{"compound": "Ge(NMe2)4 adsorbed on hydroxylated α-Al2O3(0001), with 15.3 bridging OH per nm²", "system": "coverage 0.73 per nm², intact", "method": "r²SCAN+rVV10", "Bader charge on the adsorbate (net, positive for electron loss) [e]": 0.03, "adsorbate-induced shift of the vacuum level [eV]": -0.26}
{"compound": "SiH3 adsorbed on Ir(111) precovered with 3.1 acac per nm²", "system": "1.61 nm² cell, acac: acetylacetonate", "method": "rev-vdW-DF2", "remark": "a bond is so stretched that an adsorbate may be little more than its pieces; the layer rearranges into a higher form than its reference, and a lower one may exist; the layer has a lower arrangement that the search missed; the search may have missed a lower arrangement of the layer", "Bader charge on the adsorbate (net) [e]": 1.01, "ΔΦ (after minus before adsorption) [eV]": 0.04, "largest harmonic frequency of the adsorbed species [cm⁻¹]": 2069}
{"compound": "adsorbed SiH2F on Si–Ti-terminated C54-TiSi2(131) (lattice constants ordered a < b < c)", "method": "rev-vdW-DF2", "Bader charge on the adsorbate (net) [e]": -0.45, "Δφ on adsorption at 1.11 nm² per adsorbate [eV]": 0.52, "largest harmonic frequency of the adsorbed species [cm⁻¹]": 1386}
{"compound": "H2O adsorbed on the Ru(10-15) surface with 1.8 preadsorbed acetylacetonate ligands per nm²", "system": "1.69 nm² cell, acac: acetylacetonate", "method": "rev-vdW-DF2", "Bader charge on the adsorbate (net) [e]": 0.07, "ΔΦ (after minus before adsorption) [eV]": 0.04, "largest harmonic frequency of the adsorbed species [cm⁻¹]": 3553}
{"compound": "SiHCl3 adsorbed on CH3-terminated Si(111), with one CH3 on each top Si atom", "system": "adsorbed as the whole molecule, 0.87 per square nanometre", "method": "r²SCAN+rVV10", "Bader charge on the adsorbate (net, positive for electron loss) [e]": 0.00, "adsorbate-induced shift of the vacuum level [eV]": -0.23}
{"compound": "CHCHCHC adsorbed on the Cu (111) facet", "method": "rev-vdW-DF2", "Bader charge on the adsorbate (net) [e]": -0.82, "Δφ on adsorption at 0.9 nm² per adsorbate [eV]": -0.48, "largest harmonic frequency of the adsorbed species [cm⁻¹]": 3010}
{"compound": "CHF3(ads) on dehydrated amorphous SiO2, 1.4 free OH per 100 Å², strained Si exposed", "system": "adsorbed as the whole molecule, 0.69 per square nanometre", "method": "r²SCAN+rVV10", "remark": "one small patch, and a learned potential made the glass; the surface is metastable, as it has a lower form", "Bader charge on the adsorbate (net, positive for electron loss) [e]": -0.01, "adsorbate-induced shift of the vacuum level [eV]": -0.02}
{"compound": "RhCl(CO)2 adsorbed on Rh(111) with a precoverage of 7.9 CO nm⁻²", "system": "surface cell area 1.01 nm²", "method": "rev-vdW-DF2", "remark": "an adsorbed state may be short-lived", "Bader charge on the adsorbate (net) [e]": -0.03, "ΔΦ (after minus before adsorption) [eV]": -0.48, "largest harmonic frequency of the adsorbed species [cm⁻¹]": 2061}
{"compound": "CN adsorbed on the Ni (111) facet", "method": "rev-vdW-DF2", "Bader charge on the adsorbate (net) [e]": -0.82, "Δφ on adsorption at 0.85 nm² per adsorbate [eV]": 0.12, "largest harmonic frequency of the adsorbed species [cm⁻¹]": 1549}
{"compound": "CCHCHCC adsorbed on the Mo (111) facet", "method": "rev-vdW-DF2", "Bader charge on the adsorbate (net) [e]": -2.46, "Δφ on adsorption at 1.2 nm² per adsorbate [eV]": -0.10, "largest harmonic frequency of the adsorbed species [cm⁻¹]": 3044}
{"compound": "Ta(NMe2)5 adsorbed on fluorinated monoclinic HfO2(001), with 7.6 bridging F per nm²", "system": "adsorbed as the whole molecule, 0.95 per square nanometre", "method": "r²SCAN+rVV10", "remark": "one of several forms of this termination; the surface is metastable, as it has a lower form", "Bader charge on the adsorbate (net, positive for electron loss) [e]": 0.18, "adsorbate-induced shift of the vacuum level [eV]": -1.30}
{"compound": "SiMe3Cl adsorbed on Co(0001), with a full layer of H in fcc hollows", "system": "adsorbed as the whole molecule, 1.19 per square nanometre", "method": "r²SCAN+rVV10", "Bader charge on the adsorbate (net, positive for electron loss) [e]": -0.01, "change in surface work function due to the adsorbate [eV]": -0.45, "absolute net spin population of the adsorbate from Hirshfeld analysis [μ_B]": 0.00}
{"compound": "SiMe3(OMe) adsorbed on bare TiN(100)", "system": "adsorbed as the whole molecule, 0.86 per square nanometre", "method": "r²SCAN+rVV10", "Bader charge on the adsorbate (net, positive for electron loss) [e]": -0.07, "change in surface work function due to the adsorbate [eV]": -0.68}
{"compound": "CHCHCHCH adsorbed on the Si-terminated (112) surface of tetragonal MoSi2", "method": "rev-vdW-DF2", "Bader charge on the adsorbate (net) [e]": -1.55, "Δφ on adsorption at 1.24 nm² per adsorbate [eV]": -0.38, "largest harmonic frequency of the adsorbed species [cm⁻¹]": 3050}
{"compound": "SiH3 on Co/Si-terminated CoSi(100) with 12.8 preadsorbed Si atoms per nm²", "system": "surface cell area 1.17 nm²", "method": "rev-vdW-DF2", "Bader charge on the adsorbate (net) [e]": 0.04, "ΔΦ (after minus before adsorption) [eV]": 0.03, "largest harmonic frequency of the adsorbed species [cm⁻¹]": 2144}
{"compound": "MoO2NBr* on the Mo/N-terminated β-Mo2N(001) surface", "method": "rev-vdW-DF2", "Bader charge on the adsorbate (net) [e]": -1.92, "Δφ on adsorption at 1.08 nm² per adsorbate [eV]": 0.79, "largest harmonic frequency of the adsorbed species [cm⁻¹]": 751}
{"compound": "MoF6 adsorbed on bare θ-TaN(0001), ending in Ta", "system": "coverage 1.12 per nm², intact", "method": "r²SCAN+rVV10", "remark": "partly dissociated, with a bond stretched by over 18%; the surface is metastable, as it has a lower form; at best metastable, as a reacted form is lower in r2SCAN+rVV10", "Bader charge on the adsorbate (net, positive for electron loss) [e]": -1.88, "change in surface work function due to the adsorbate [eV]": 1.12, "absolute net spin population of the adsorbate from Hirshfeld analysis [μ_B]": 1.35}
{"compound": "Al(Me-amd) adsorbed on Al/Ni-terminated NiAl(110)", "system": "Me-amd: N,N'-dimethylacetamidinate", "method": "rev-vdW-DF2", "Bader charge on the adsorbate (net) [e]": 0.99, "Δφ on adsorption at 0.94 nm² per adsorbate [eV]": -1.74, "largest harmonic frequency of the adsorbed species [cm⁻¹]": 3058}
{"compound": "NMe3 adsorbed on β-Si3N4(0001) with 6.0 F and 6.0 NH per nm²", "system": "adsorbed as the whole molecule, 0.67 per square nanometre", "method": "r²SCAN+rVV10", "Bader charge on the adsorbate (net, positive for electron loss) [e]": 0.03, "adsorbate-induced shift of the vacuum level [eV]": -0.18}
{"compound": "Ru(PF3)2 adsorbed on Al-terminated RuAl(100)", "method": "rev-vdW-DF2", "Bader charge on the adsorbate (net) [e]": -2.06, "Δφ on adsorption at 1.07 nm² per adsorbate [eV]": 1.69, "largest harmonic frequency of the adsorbed species [cm⁻¹]": 836}
{"compound": "Ni(CO)3 adsorbed on Ni/Si-terminated NiSi(010) (axes b < a < c)", "method": "rev-vdW-DF2", "Bader charge on the adsorbate (net) [e]": -0.89, "Δφ on adsorption at 1.16 nm² per adsorbate [eV]": 0.40, "largest harmonic frequency of the adsorbed species [cm⁻¹]": 2033}
{"compound": "atomic H adsorbed on Ge(111), with one Cl on each top Ge atom", "system": "coverage of 0.80 nm⁻²", "method": "r²SCAN+rVV10", "remark": "distant slab atoms move, so it may depend on the cell's size; at best metastable, as a reacted form is lower in r2SCAN+rVV10", "Bader charge on the adsorbate (net, positive for electron loss) [e]": -0.26, "adsorbate-induced shift of the vacuum level [eV]": 0.00, "absolute net spin population of the adsorbate from Hirshfeld analysis [μ_B]": 0.04}
{"compound": "SiH2Cl adsorbed on Si-terminated IrSi(011) (axes b < a < c)", "method": "rev-vdW-DF2", "Bader charge on the adsorbate (net) [e]": 0.39, "Δφ on adsorption at 1.57 nm² per adsorbate [eV]": -0.17, "largest harmonic frequency of the adsorbed species [cm⁻¹]": 2167}
{"compound": "SiF4(ads) on surface-fluorinated wurtzite-structure ZnO(10-10) with 11.9 F per 100 Å²", "system": "adsorbed as the whole molecule, 0.75 per square nanometre", "method": "r²SCAN+rVV10", "remark": "distant slab atoms move, so it may depend on the cell's size; the surface is metastable, as it has a lower form; a bond of the surface opens", "Bader charge on the adsorbate (net, positive for electron loss) [e]": -0.03, "adsorbate-induced shift of the vacuum level [eV]": 0.09}
{"compound": "SiH2(NMe2)2 adsorbed on hydroxylated anatase TiO2(001), with 4.7 terminal OH per nm²", "system": "adsorbed as the whole molecule, 0.78 per square nanometre", "method": "r²SCAN+rVV10", "remark": "the real surface's reconstruction is left out", "Bader charge on the adsorbate (net, positive for electron loss) [e]": 0.35, "adsorbate-induced shift of the vacuum level [eV]": -0.69}
{"compound": "EtSH adsorbed on bare β-Ga2O3(010)", "system": "adsorbed as the whole molecule, 0.73 per square nanometre", "method": "r²SCAN+rVV10", "remark": "the surface is metastable, as it has a lower form; at best metastable, as a reacted form is lower in r2SCAN+rVV10", "Bader charge on the adsorbate (net, positive for electron loss) [e]": 0.20, "adsorbate-induced shift of the vacuum level [eV]": -0.79}
{"compound": "SiClI on the Si-terminated (10-12) surface of NbSi2", "method": "rev-vdW-DF2", "remark": "some starts fell apart, so it may be short-lived", "Bader charge on the adsorbate (net) [e]": -0.30, "Δφ on adsorption at 1.53 nm² per adsorbate [eV]": -0.09, "largest harmonic frequency of the adsorbed species [cm⁻¹]": 521}